DFT results

Crystal	Symmetry	Case	Theory	Remark	Result
(100) HfTiC surface	Cmmm, #65	14.1 Å film	MACE-MPA-0 (machine-learned potential)	-	surface formation energy 2.0 J/m2
HfSSe	P3m1, #156	neutral S vacancy (site 2 of 3), 36-atom cell	PBE+D3(BJ)	doubtful: the moment doesn't fit the electron count, so bands are partly filled on this k-mesh	cell spin magnetic moment 1.746 μB; maximum local spin moment 0.196 μB